Computed values

Task: estimate the LDA result for rhombohedral FeRh4 (space group No. 166) (P = 12 GPa).
Answer: magnetic moment per atom 0.46 μB per atom

Q: What does PBEsol give for CsCl-type plutonium monoselenide?
A: The magnetic moment per atom is 2.96 μB per atom.

Task: estimate the HSE03 result for tetragonal FeYC2 (space group No. 129).
Answer: magnetic moment per atom 0.41 μB per atom

Q: What does r2SCAN-L give for Pb2MnReO6 (space group Fm-3m)?
A: The magnetic moment per atom is 0.46 μB per atom.

Q: What does PBEsol give for cubic ReNiSr2O6 (space group No. 225)?
A: The magnetic moment per atom is 0.26 μB per atom.

Task: estimate the r2SCAN result for tetragonal PdNiCo10Mn8 (space group No. 139) ((001) biaxial strain, ε = +2.4%).
Answer: magnetic moment per atom 1.91 μB per atom

Q: What does r2SCAN give for cubic CuCo4Ti (space group No. 216) (remark: doubtful)?
A: The magnetic moment per atom is 0.93 μB per atom.

Q: What does PBEsol give for BaOsF6 (space group R-3m)?
A: The magnetic moment per atom is 0.25 μB per atom.